We ran ωB97M-V//ωB97X-D3(BJ) on bond cleavage in gaseous PbBr3⁻ yielding PbBr2⁻ and a neutral Br atom (remark: not checked against measurements) and found that its D(0 K) is 3.46 eV.
We ran ωB97M-V//ωB97X-D3(BJ) on the gas-phase dissociation SiMe(NCO)⁺ → Si(NCO) + CH3⁺ (remark: not checked against measurements) and found that its D(0 K) is 4.62 eV.
We ran ωB97M-V//ωB97X-D3(BJ) on loss of H⁺ from gas-phase GeH2(NH3)⁺ leaving neutral GeH(NH3) (remark: not checked against measurements) and found that its D(0 K) is 9.11 eV.
We ran ωB97M-V//ωB97X-D3(BJ) on H⁺ loss from the rearranged gas-phase TaH2Cl3⁺ ion to give TaHCl3 (remark: not checked against measurements) and found that its D(0 K) is 7.49 eV.